{"formula": "NaLi2Cl3", "sg": "Pnnm, #58", "xc": "r²SCAN", "total magnetic moment per atom [μB/atom]": 0.00}
{"formula": "LaMn2Pt3", "sg": "Cmmm, #65", "xc": "r²SCAN", "total magnetic moment per atom [μB/atom]": 0.00}
{"formula": "Re5BC2", "sg": "P3m1, #156", "xc": "r²SCAN", "total magnetic moment per atom [μB/atom]": 0.00}
{"formula": "KBa4Bi3O", "sg": "I4/mcm", "xc": "r2SCAN+rVV10", "total magnetic moment per atom [μB/atom]": 0.00}